{"compound": "monoclinic HfTa6Mo2", "space_group": "C2/m", "method": "r2SCAN meta-GGA", "occupation n_5d per Hf atom": 3.0, "EF-referenced center of mass of the occupied Hf 5d partial DOS [eV]": -1.80, "occupation n_5d per Ta atom": 4.0, "EF-referenced center of mass of the occupied Ta 5d partial DOS [eV]": -1.89, "occupation n_4d per Mo atom": 5.4, "EF-referenced center of mass of the occupied Mo 4d partial DOS [eV]": -1.92}
{"compound": "tetragonal Ba2Pt4AuSn3", "space_group": "P-4m2", "method": "r2SCAN meta-GGA", "occupation n_5p per Ba atom": 6.0, "EF-referenced center of mass of the occupied Ba 5p partial DOS [eV]": -13.38, "occupation n_5d per Pt atom": 9.2, "EF-referenced center of mass of the occupied Pt 5d partial DOS [eV]": -3.06, "occupation n_5d per Au atom": 9.7, "EF-referenced center of mass of the occupied Au 5d partial DOS [eV]": -4.11}
{"compound": "monoclinic K4Sr2SnP4", "space_group": "Cc", "method": "r²SCAN+rVV10", "occupation n_3p per K atom": 6.0, "barycentre of the filled part of the K 3p band referenced to the valence band edge Ev [eV]": -14.19, "occupation n_5s per Sn atom": 1.2, "barycentre of the filled part of the Sn 5s band referenced to the valence band edge Ev [eV]": -7.76, "occupation n_5p per Sn atom": 2.4, "occupation n_3p per P atom": 4.6}
{"compound": "triclinic C32H30Fe2N4O2", "space_group": "P-1", "method": "r²SCAN+rVV10", "occupation n_2p per C atom": 2.8, "barycentre of the filled part of the C 2p band referenced to the valence band edge Ev [eV]": -5.50, "occupation n_2p per O atom": 4.6, "barycentre of the filled part of the O 2p band referenced to the valence band edge Ev [eV]": -4.30}
{"compound": "monoclinic Sr2Cr(CO3)F5", "space_group": "P21/c", "method": "r²SCAN+U", "occupation n_2p per F atom": 5.7, "barycentre of the filled part of the F 2p band referenced to the valence band edge Ev [eV]": -3.75}
{"compound": "tetragonal BaAgZnGa2", "space_group": "I-4m2", "method": "r2SCAN meta-GGA", "occupation n_4s per Ga atom": 1.5, "EF-referenced center of mass of the occupied Ga 4s partial DOS [eV]": -6.17, "occupation n_4p per Ga atom": 2.8, "EF-referenced center of mass of the occupied Ga 4p partial DOS [eV]": -2.25}
{"compound": "La2PtAl3", "space_group": "R-3m", "method": "r2SCAN meta-GGA", "occupation n_5d per La atom": 2.4, "EF-referenced center of mass of the occupied La 5d partial DOS [eV]": -2.33, "occupation n_4f per La atom": 0.2, "EF-referenced center of mass of the occupied La 4f partial DOS [eV]": -1.60, "occupation n_5d per Pt atom": 8.9, "EF-referenced center of mass of the occupied Pt 5d partial DOS [eV]": -3.48}
{"compound": "YFe4Sb2", "space_group": "P42/mnm", "method": "r2SCAN meta-GGA", "occupation n_5p per Sb atom": 3.9, "EF-referenced center of mass of the occupied Sb 5p partial DOS [eV]": -4.00}
{"compound": "orthorhombic Tl2SrCuCl5", "space_group": "Cmc21", "method": "r²SCAN+rVV10", "occupation n_6s per Tl atom": 1.9, "barycentre of the filled part of the Tl 6s band referenced to the valence band edge Ev [eV]": -4.38, "occupation n_6p per Tl atom": 0.8, "occupation n_3d per Cu atom": 9.9, "barycentre of the filled part of the Cu 3d band referenced to the valence band edge Ev [eV]": -0.62, "occupation n_3p per Cl atom": 5.6}
{"compound": "hexagonal NdCdGa", "space_group": "P-62m", "method": "r2SCAN meta-GGA", "occupation n_5d per Nd atom": 2.3, "EF-referenced center of mass of the occupied Nd 5d partial DOS [eV]": -2.00, "occupation n_4d per Cd atom": 9.9, "EF-referenced center of mass of the occupied Cd 4d partial DOS [eV]": -9.23, "occupation n_4s per Ga atom": 1.3, "EF-referenced center of mass of the occupied Ga 4s partial DOS [eV]": -6.25}
{"compound": "tetragonal Ca8SnBi5", "space_group": "I-4", "method": "r²SCAN+rVV10", "occupation n_5s per Sn atom": 1.8, "EF-referenced center of mass of the occupied Sn 5s partial DOS [eV]": -6.93, "occupation n_5p per Sn atom": 3.6, "EF-referenced center of mass of the occupied Sn 5p partial DOS [eV]": -1.39, "occupation n_6s per Bi atom": 1.8, "EF-referenced center of mass of the occupied Bi 6s partial DOS [eV]": -10.13}
{"compound": "orthorhombic Ba3Pd3Ga8", "space_group": "Immm", "method": "r2SCAN meta-GGA", "occupation n_4p per Ga atom": 2.3, "EF-referenced center of mass of the occupied Ga 4p partial DOS [eV]": -2.91}
{"compound": "tetragonal La7Bi2SbN2", "space_group": "I4/mmm", "method": "r²SCAN+rVV10", "occupation n_5d per La atom": 2.0, "EF-referenced center of mass of the occupied La 5d partial DOS [eV]": -2.20, "occupation n_4f per La atom": 0.2, "EF-referenced center of mass of the occupied La 4f partial DOS [eV]": -2.01, "occupation n_6s per Bi atom": 1.6, "EF-referenced center of mass of the occupied Bi 6s partial DOS [eV]": -11.01}
{"compound": "C2H6O6P2Pu", "space_group": "P21/c", "method": "r²SCAN+rVV10", "occupation n_6d per Pu atom": 1.4, "barycentre of the filled part of the Pu 6d band referenced to the valence band edge Ev [eV]": -4.29, "occupation n_5f per Pu atom": 4.7, "barycentre of the filled part of the Pu 5f band referenced to the valence band edge Ev [eV]": -1.01, "occupation n_1s per H atom": 0.6, "barycentre of the filled part of the H 1s band referenced to the valence band edge Ev [eV]": -4.63}
{"compound": "cubic Rb3AsS3", "space_group": "P213", "method": "r²SCAN+rVV10", "occupation n_4p per Rb atom": 6.0, "barycentre of the filled part of the Rb 4p band referenced to the valence band edge Ev [eV]": -10.38, "occupation n_4s per As atom": 1.7, "barycentre of the filled part of the As 4s band referenced to the valence band edge Ev [eV]": -10.24, "occupation n_4p per As atom": 2.9, "occupation n_3p per S atom": 5.0}
{"compound": "cubic Rb2NaWF6", "space_group": "Fm-3m", "method": "r²SCAN+U", "occupation n_4p per Rb atom": 6.0, "barycentre of the filled part of the Rb 4p band referenced to the valence band edge Ev [eV]": -10.51, "occupation n_5d per W atom": 3.8, "barycentre of the filled part of the W 5d band referenced to the valence band edge Ev [eV]": -2.55, "occupation n_2p per F atom": 5.7, "barycentre of the filled part of the F 2p band referenced to the valence band edge Ev [eV]": -4.90}
{"compound": "tetragonal ScHfTaO6", "space_group": "P42nm", "method": "r2SCAN meta-GGA", "occupation n_3d per Sc atom": 1.1, "barycentre of the filled part of the Sc 3d band referenced to the valence band edge Ev [eV]": -2.99, "occupation n_5d per Hf atom": 1.6, "barycentre of the filled part of the Hf 5d band referenced to the valence band edge Ev [eV]": -3.48, "occupation n_5d per Ta atom": 2.3, "barycentre of the filled part of the Ta 5d band referenced to the valence band edge Ev [eV]": -3.96}
{"compound": "monoclinic Ba4Ga2O", "space_group": "P21/m", "method": "r²SCAN+rVV10", "occupation n_5p per Ba atom": 5.9, "EF-referenced center of mass of the occupied Ba 5p partial DOS [eV]": -14.07, "occupation n_4s per Ga atom": 1.5, "EF-referenced center of mass of the occupied Ga 4s partial DOS [eV]": -5.56, "occupation n_4p per Ga atom": 2.9, "EF-referenced center of mass of the occupied Ga 4p partial DOS [eV]": -0.97}
{"compound": "rhombohedral La2RhAg", "space_group": "R3m", "method": "r2SCAN meta-GGA", "occupation n_5d per La atom": 2.1, "EF-referenced center of mass of the occupied La 5d partial DOS [eV]": -1.96, "occupation n_4f per La atom": 0.2, "EF-referenced center of mass of the occupied La 4f partial DOS [eV]": -2.10, "occupation n_4d per Rh atom": 8.3, "EF-referenced center of mass of the occupied Rh 4d partial DOS [eV]": -2.60}
{"compound": "Rb3Tl2O4", "space_group": "C2/c", "method": "r2SCAN meta-GGA", "occupation n_4p per Rb atom": 5.9, "EF-referenced center of mass of the occupied Rb 4p partial DOS [eV]": -12.01, "occupation n_6s per Tl atom": 1.1, "EF-referenced center of mass of the occupied Tl 6s partial DOS [eV]": -6.46, "occupation n_6p per Tl atom": 0.8, "EF-referenced center of mass of the occupied Tl 6p partial DOS [eV]": -3.76}
{"compound": "monoclinic K5SbO5", "space_group": "C2", "method": "r2SCAN meta-GGA", "occupation n_3p per K atom": 5.9, "barycentre of the filled part of the K 3p band referenced to the valence band edge Ev [eV]": -12.96, "occupation n_5s per Sb atom": 0.8, "barycentre of the filled part of the Sb 5s band referenced to the valence band edge Ev [eV]": -6.89, "occupation n_5p per Sb atom": 1.2, "barycentre of the filled part of the Sb 5p band referenced to the valence band edge Ev [eV]": -3.44}
{"compound": "tetragonal LaFe2Ga2C", "space_group": "P4/mmm", "method": "r2SCAN meta-GGA", "occupation n_4s per Ga atom": 1.2, "EF-referenced center of mass of the occupied Ga 4s partial DOS [eV]": -6.85, "occupation n_4p per Ga atom": 2.2, "EF-referenced center of mass of the occupied Ga 4p partial DOS [eV]": -2.95, "occupation n_2p per C atom": 3.3, "EF-referenced center of mass of the occupied C 2p partial DOS [eV]": -4.02}
{"compound": "rhombohedral Ca2NiGe", "space_group": "R3m", "method": "r²SCAN+rVV10", "occupation n_3d per Ni atom": 9.0, "EF-referenced center of mass of the occupied Ni 3d partial DOS [eV]": -1.78, "occupation n_4s per Ge atom": 1.7, "EF-referenced center of mass of the occupied Ge 4s partial DOS [eV]": -8.72, "occupation n_4p per Ge atom": 3.9, "EF-referenced center of mass of the occupied Ge 4p partial DOS [eV]": -2.57}
{"compound": "monoclinic InAl2As3", "space_group": "Cc", "method": "r²SCAN+rVV10", "occupation n_4p per As atom": 3.9, "barycentre of the filled part of the As 4p band referenced to the valence band edge Ev [eV]": -2.54}
{"compound": "tetragonal NbPd9In2", "space_group": "P4/mmm", "method": "r2SCAN meta-GGA", "occupation n_4d per Nb atom": 3.9, "EF-referenced center of mass of the occupied Nb 4d partial DOS [eV]": -3.23, "occupation n_4d per Pd atom": 9.3, "EF-referenced center of mass of the occupied Pd 4d partial DOS [eV]": -2.82, "occupation n_5s per In atom": 1.2, "EF-referenced center of mass of the occupied In 5s partial DOS [eV]": -5.79}
{"compound": "orthorhombic ScZrCo2Al", "space_group": "Imm2", "method": "r2SCAN meta-GGA", "occupation n_3d per Sc atom": 1.9, "EF-referenced center of mass of the occupied Sc 3d partial DOS [eV]": -2.02, "occupation n_4d per Zr atom": 3.1, "EF-referenced center of mass of the occupied Zr 4d partial DOS [eV]": -2.23, "occupation n_3d per Co atom": 7.9, "EF-referenced center of mass of the occupied Co 3d partial DOS [eV]": -2.01}
{"compound": "orthorhombic Sr3Mg3Sn8", "space_group": "Immm", "method": "r2SCAN meta-GGA", "occupation n_5s per Sn atom": 1.7, "EF-referenced center of mass of the occupied Sn 5s partial DOS [eV]": -7.29, "occupation n_5p per Sn atom": 3.1, "EF-referenced center of mass of the occupied Sn 5p partial DOS [eV]": -2.74}
{"compound": "tetragonal Rb2Sc2Bi2S", "space_group": "I4/mmm", "method": "r²SCAN+rVV10", "occupation n_4p per Rb atom": 6.0, "EF-referenced center of mass of the occupied Rb 4p partial DOS [eV]": -12.21, "occupation n_3d per Sc atom": 1.7, "EF-referenced center of mass of the occupied Sc 3d partial DOS [eV]": -2.53, "occupation n_6s per Bi atom": 1.8, "EF-referenced center of mass of the occupied Bi 6s partial DOS [eV]": -10.20}
{"compound": "monoclinic AgZn4Ga5", "space_group": "C2/m", "method": "r2SCAN meta-GGA", "occupation n_4p per Ga atom": 2.4, "EF-referenced center of mass of the occupied Ga 4p partial DOS [eV]": -3.91}
{"compound": "orthorhombic Cu4Au4Zn3", "space_group": "Immm", "method": "r2SCAN meta-GGA", "occupation n_3d per Cu atom": 9.8, "EF-referenced center of mass of the occupied Cu 3d partial DOS [eV]": -2.81, "occupation n_5d per Au atom": 9.8, "EF-referenced center of mass of the occupied Au 5d partial DOS [eV]": -5.06, "occupation n_3d per Zn atom": 10, "EF-referenced center of mass of the occupied Zn 3d partial DOS [eV]": -7.82}
{"compound": "Y2Au3Ga4Al", "space_group": "P-4m2", "method": "r2SCAN meta-GGA", "occupation n_4d per Y atom": 2.0, "EF-referenced center of mass of the occupied Y 4d partial DOS [eV]": -2.48, "occupation n_5d per Au atom": 9.5, "EF-referenced center of mass of the occupied Au 5d partial DOS [eV]": -5.48, "occupation n_4s per Ga atom": 1.1, "EF-referenced center of mass of the occupied Ga 4s partial DOS [eV]": -6.94}
{"compound": "TiGa2", "space_group": "I41/amd", "method": "r2SCAN meta-GGA", "occupation n_3d per Ti atom": 3.0, "EF-referenced center of mass of the occupied Ti 3d partial DOS [eV]": -1.89, "occupation n_4s per Ga atom": 1.0, "EF-referenced center of mass of the occupied Ga 4s partial DOS [eV]": -6.93, "occupation n_4p per Ga atom": 2.2, "EF-referenced center of mass of the occupied Ga 4p partial DOS [eV]": -4.00}